1. ScZr₂Te₄ (C2/m): r2SCAN+rVV10 wavelength of the reflectance dip 680 nm, dip reflectivity R_dip 29 %
2. Ba₂PtGaN (P2₁/m): r2SCAN+rVV10 wavelength of the reflectance dip 680 nm, dip reflectivity R_dip 27 %